DFT results

PBEsol predicts that Si: the Si(001) surface with 1 B and 3 Ge added, and 1 Si removed, structure 33b23a has a ΔE vs. initial structure of -2.14 eV.